DFT results

tetragonal Mg2VO4 [#141] by r²SCANh -> theoretical band gap 1.56 eV